DFT results

P on the Al site at the coincidence interface between NiAl(110) and Ta-terminated TaN(0001) in the WC structure, most stable solute position, Γ = 1/1.51 atoms/nm², 13:20 interface supercell, twisted by 16.1°, TaN lattice strained 1.5% and -0.6% by r²SCAN (remark: an idealized interface, with no sites tried inside the TaN) → shortest P-Ni distance from the solute 2.19 Å, shortest P-Ta distance from the solute 2.51 Å, shortest P-Al distance from the solute 2.70 Å, Bader charge of the P solute -0.77 e, Voronoi volume of the P solute 10.4 Å³
substitutional P on Si sites at the (101) twin boundary of MnP-type NiSi, most favorable segregation site, 1 solute per 1.01 nm² by r²SCAN → shortest P-Ni distance from the solute 2.18 Å, shortest P-Si distance from the solute 2.66 Å, Bader charge of the P solute -0.36 e, Voronoi volume of the P solute 11.7 Å³